First-principles data

TASK on r2SCAN geometries run on InAlP2 (P-4m2) with C on 6.25% of the P sites (1.4×10²¹ cm⁻³), ordered alloy, periodic array of neutral dopants, at the undoped r2SCAN lattice, no spin-orbit coupling (remark: not checked against measurements) finished: root-mean-square matrix element for hole scattering by dopants, multiplied by the cell volume, at wavevector transfer 0.78 Å⁻¹ and 0.21 eV from the band edge = 3 eV Å³
HSE06 + one-dimensional multiphonon theory run on m-HfO2, vacancy-S pair (VO–SO), O sites: CN = 3 to Hf, d_avg = 2.08 Å, and CN = 3 to Hf, d_avg = 2.08 Å, M = 0 μB (q = +2), 1 μB (q = +1), metastable at q = +1 (remark: it has rearranged away from the named sites; from an extrapolated curve; near or past the s-wave limit, so it only shows fast capture; depends on where the coupling is taken; such values missed their lab check badly, and real capture can be far faster) finished: direct NMP electron capture cross section, 300 K, charge state +2 = 4.5e-14 cm², direct NMP electron capture cross section, 150 K, charge state +2 = 6.3e-14 cm², direct NMP electron capture cross section, 450 K, charge state +2 = 4e-14 cm², direct multiphonon electron capture coefficient at room temperature for the defect in charge state +2 = 4.2e-07 cm³/s, Ea of the electron capture cross section around 300 K, defect initially in charge state +2 = -0.01 eV
r2SCAN ΔSCF run on amorphous SiO2 between TiN(001) electrodes with 1.7 more O per nm², O atom (bonded to 1 Si at 1.59 Å and 1 Ti at 1.88 Å with an angle of 148°; 3.2 Å from the defect's centre; 2.1 Å into the amorphous SiO2 from the electrode's outer plane) at O on N's site (in the electrode's outer plane) in a stack (remark: atoms' shifts narrowly missed their lab check; one small model of the interface) finished: O 1s binding energy shift with respect to the same atom without the defect = 0.07 eV
RPBE//rev-vdW-DF2 run on dissociation of adsorbed H2 into 2 adsorbed H on Al/Ni-terminated NiAl(110) precovered with H at 14.9 atoms/nm², supercell area of 0.94 nm² (remark: not checked against measurements; the layer rearranges into a higher form than its reference, and a lower one may exist) finished: reaction energy relative to isolated adsorbed species, without coadsorbate interactions = 0.05 eV